Task: estimate the PET-MAD-S 1.6 (machine-learned potential) result for CuRbCs4Sb2 (space group R-3m).
Answer: volume 43.4 Å³ per atom

Task: estimate the MACE-MPA-0 (machine-learned potential) result for VRuPdSi3 (space group Pmm2).
Answer: volume 15.9 Å³ per atom

Q: What does PET-MAD-S 1.6 (machine-learned potential) give for Al3PtNi2 (space group P3m1) (-1% equibiaxial strain in (10-10))?
A: The volume is 13.3 Å³ per atom.

Q: What does mBEEF give for HfScNO2 (space group I2_12_12_1) (+1% equibiaxial strain in (001))?
A: The hole mass (harmonic mean over directions) is 0.959 m_e.

Q: What does HSE give for ordered Cd0.4Hg0.6Te (space group I-4m2)?
A: The calculated band gap is 0.54 eV.

Task: estimate the r²SCAN result for AgCu3V6 (space group Amm2) (+2% equibiaxial strain in (100)).
Answer: density of states within about 0.2 eV of the Fermi level 0.808 states/eV per atom, energy relative to the unstrained cell 9.168 meV/atom and mean in-plane stress, positive in tension 5.421 GPa

Task: estimate the PBEsol+U+SOC result for gamma-Ni2SiO4.
Answer: net magnetic moment 0.57 μB per atom

Q: What does TM give for PtGe (space group P63/mmc) (on the lattice of ZrGe) (remark: doubtful)?
A: The mean Fermi velocity is 6.864 10⁵ m/s.